| crystal | space group | case | method | remark | result |
|---|---|---|---|---|---|
| Mo3ReS8 | No. 187 | - | DFT-PBE | - | density of states within about 0.4 eV of the Fermi level 0.256 states/eV per atom |
| Ta4NiAl11 | No. 21 | +1% (001) biaxial strain | DFT-PBE | - | density of states within about 0.4 eV of the Fermi level 0.373 states/eV per atom |
| AgInPBr | No. 10 | - | PBEsol+D3(BJ) | - | density of states within about 0.4 eV of the Fermi level 0.282 states/eV per atom |
| Hf3NbO8 | No. 121 | - | WC | doubtful | density of states within about 0.4 eV of the Fermi level 0.339 states/eV per atom |
| Ti4Nb2CN5 | P-3m1 | - | MS2 | - | density of states within about 0.4 eV of the Fermi level 0.341 states/eV per atom |
| NbW2MoSe8 | No. 156 | - | GFN1-xTB (tight binding) | - | density of states within about 0.4 eV of the Fermi level 0.296 states/eV per atom |
| HfZr3N4 | C2/m | +1.2% uniaxial strain along [100] | DFT-r2SCAN | - | density of states within about 0.4 eV of the Fermi level 0.309 states/eV per atom |
| NiRhCo | P3m1 | - | DFT-PBEsol | doubtful | density of states within about 0.4 eV of the Fermi level 1.438 states/eV per atom; largest spin moment on one atom 1.723 μB |
| MoFeCo2P2 | No. 189 | uniaxially strained by +3% along [0001] | DFT (LDA) | - | density of states within about 0.4 eV of the Fermi level 0.824 states/eV per atom; spin polarisation near the Fermi level -17.21 %; largest spin moment on one atom 1.877 μB |
| WMo3S4Te4 | Pm | +1% biaxial strain in the (001) plane | DFT (LDA) | - | density of states within about 0.4 eV of the Fermi level 0.367 states/eV per atom |
| Zr4Co7Ge6 | No. 229 | - | LAK | - | density of states within about 0.4 eV of the Fermi level 0.407 states/eV per atom |
| La3Ir8Ag | No. 160 | under biaxial strain of +1.5% in the (0001) plane, other dimensions fixed | DFT-PBE | - | density of states within about 0.4 eV of the Fermi level 0.783 states/eV per atom |